PBEsol run on Ru (P63/mmc), P adatom on the (0001) surface, unreconstructed stepped (01-19) slab, B-type steps (close-packed, triangular microfacet) alternating with A-type, terraces 10.5 Å wide on average, P adatom on an hcp site at the centre of the terrace, 3-fold coordinated by terrace Ru, 8.1 Å of step per adatom (remark: converged only to about 0.04 eV) finished: work-function shift Δφ with respect to the clean surface = 0.02 eV
PBEsol run on Cu (Fm-3m), germanium as a solute on the (111) face, unreconstructed stepped (332) surface, 11.7 Å wide terraces, close-packed B steps with triangular microfacets, one first-layer Cu at the terrace center replaced by Ge every 7.6 Å parallel to the step (remark: converged only to about 0.04 eV) finished: work-function shift Δφ with respect to the clean surface = 0.01 eV
PBEsol run on Rh (Fm-3m), silicon as a solute on the (111) face, hcp-site silicon adatoms on the 12.3 Å wide terraces of non-reconstructed vicinal (332), spaced 8.0 Å apart parallel to the close-packed B step with triangular microfacets (remark: converged only to about 0.04 eV) finished: work-function shift Δφ with respect to the clean surface = -0.02 eV